Computed values

Q: What does DFT-LDA give for As substituting for Se in Al2TeSe [P63mc] (1 in 8) (remark: doubtful: the moment doesn't fit the electron count, so bands are partly filled on this k-mesh)?
A: The M_tot per cell is 0.555 μB and the largest single-site spin moment (m_max) is 0.048 μB.

Task: estimate the DFT (PBEsol) result for a neutral vacant O site (next to 1 Hf, 1 Ti and 1 V) in orthorhombic hafnium titanium vanadium oxide (HfTi2VO8) [#65] (24-atom cell).
Answer: M_tot per cell 4 μB and largest single-site spin moment (m_max) 1.460 μB

Q: What does optB88-vdW give for a neutral vacant Mo site (site 2 of 4) in trigonal Mo4 S3 Se4 Te1 [#156] (48-atom cell) (remark: doubtful: the moment doesn't fit the electron count, so bands are partly filled on this k-mesh)?
A: The M_tot per cell is 0.521 μB and the largest single-site spin moment (m_max) is 0.085 μB.

Q: What does DFT (PBEsol) give for a neutral vacant N site (next to 3 Si) in rhombohedral N8 Si3 Zr3 [#146] (28-atom cell)?
A: The M_tot per cell is 1 μB and the largest single-site spin moment (m_max) is 0.032 μB.

Q: What does DFT (PBEsol) give for a Si substitutional on N (site 3 of 5) in rhombohedral yttrium scandium indium nitride (Y2Sc2InN5) [#160] (1 in 15) (remark: doubtful: the moment doesn't fit the electron count, so bands are partly filled on this k-mesh)?
A: The M_tot per cell is 0.679 μB and the largest single-site spin moment (m_max) is 0.159 μB.

Q: What does DFT-LDA give for a Ti substitutional on Sb (5-fold site) in monoclinic Mn1 Sb2 Se4 [#12] (25% Ti) (remark: doubtful: the moment doesn't fit the electron count, so bands are partly filled on this k-mesh)?
A: The M_tot per cell is 8.881 μB and the largest single-site spin moment (m_max) is 4.504 μB.

Q: What does DFT (PBEsol) give for a neutral native Sc interstitial in monoclinic In1 O7 Sc1 Si2 [#5] (33-atom cell)?
A: The M_tot per cell is 1 μB and the largest single-site spin moment (m_max) is 0.415 μB.

Q: What does DFT (r2SCAN) give for a Cu substitutional on Zn in alpha-PbO2-type ZnF2 (12.5% Cu)?
A: The M_tot per cell is 1 μB and the largest single-site spin moment (m_max) is 0.790 μB.